First-principles data

## EtCpH adsorbed on Al/Ru-terminated RuAl(110), EtCpH: 1-ethylcyclopentadiene
rev-vdW-DF2 results
remark: this method missed its lab check on binding energies
harmonic free energy of adsorption at 10 Pa (200 °C): -0.75 eV
harmonic free energy of adsorption at 10 Pa (300 °C): -0.45 eV
harmonic free energy of adsorption at 10 Pa (400 °C): -0.15 eV

## CH3I adsorbed on Si/Ti-terminated C54-TiSi2(131) (axes a < b < c)
r2SCAN+rVV10//rev-vdW-DF2 results
remark: the same calculation in rev-vdW-DF2 missed its lab check on binding energies
harmonic free energy of adsorption at 10 Pa (200 °C): -0.01 eV
harmonic free energy of adsorption at 10 Pa (300 °C): 0.21 eV
harmonic free energy of adsorption at 10 Pa (400 °C): 0.43 eV

## Rh(acac)3 adsorbed on Rh(100), acac: acetylacetonate
rev-vdW-DF2 results
remark: this method missed its lab check on binding energies
harmonic free energy of adsorption at 10 Pa (200 °C): -1.20 eV
harmonic free energy of adsorption at 10 Pa (300 °C): -0.83 eV
harmonic free energy of adsorption at 10 Pa (400 °C): -0.47 eV

## C$_2$H$_6$/NiAl(100) (Al-terminated)
r2SCAN+rVV10//rev-vdW-DF2 results
remark: the same calculation in rev-vdW-DF2 missed its lab check on binding energies
harmonic free energy of adsorption at 10 Pa (200 °C): 0.73 eV
harmonic free energy of adsorption at 10 Pa (300 °C): 0.90 eV
harmonic free energy of adsorption at 10 Pa (400 °C): 1.08 eV

## AlH$_2$Cl on η2-CuAl(001) with mixed Al/Cu termination (cell axes ordered b < c < a)
optB88-vdW//rev-vdW-DF2 results
remark: the same calculation in rev-vdW-DF2 missed its lab check on binding energies
harmonic free energy of adsorption at 10 Pa (200 °C): -0.83 eV
harmonic free energy of adsorption at 10 Pa (300 °C): -0.58 eV
harmonic free energy of adsorption at 10 Pa (400 °C): -0.33 eV

## AlH2(iPr-amd) adsorbed on Al-terminated Ni2Al3(10-11), iPr-amd: N,N'-diisopropylacetamidinate
optB88-vdW//rev-vdW-DF2 results
remark: the same calculation in rev-vdW-DF2 missed its lab check on binding energies
harmonic free energy of adsorption at 10 Pa (200 °C): -0.62 eV
harmonic free energy of adsorption at 10 Pa (300 °C): -0.28 eV
harmonic free energy of adsorption at 10 Pa (400 °C): 0.06 eV

## CH3I adsorbed on Al/Cu-terminated θ-CuAl2(101)
r2SCAN+rVV10//rev-vdW-DF2 results
remark: the same calculation in rev-vdW-DF2 missed its lab check on binding energies
harmonic free energy of adsorption at 10 Pa (200 °C): 0.65 eV
harmonic free energy of adsorption at 10 Pa (300 °C): 0.86 eV
harmonic free energy of adsorption at 10 Pa (400 °C): 1.06 eV

## surface-bound SiI$_4$ on (210)-oriented HfSi (silicon termination, axial lengths b < c < a)
RPBE//rev-vdW-DF2 results
remark: the same calculation in rev-vdW-DF2 missed its lab check on binding energies; an adsorbate has partly split; a pose with a barely broken bond is lower; some starts fell apart, so it may be short-lived
harmonic free energy of adsorption at 10 Pa (200 °C): -0.07 eV
harmonic free energy of adsorption at 10 Pa (300 °C): 0.19 eV
harmonic free energy of adsorption at 10 Pa (400 °C): 0.43 eV

## Al(CH$_3$CH(CH$_2$)CH$_3$)2Br* on D0₂₃-ZrAl$_3$(110) (Al-terminated)
rev-vdW-DF2 results
remark: this method missed its lab check on binding energies; some starts fell apart, so it may be short-lived
harmonic free energy of adsorption at 10 Pa (200 °C): -0.25 eV
harmonic free energy of adsorption at 10 Pa (300 °C): 0.05 eV
harmonic free energy of adsorption at 10 Pa (400 °C): 0.35 eV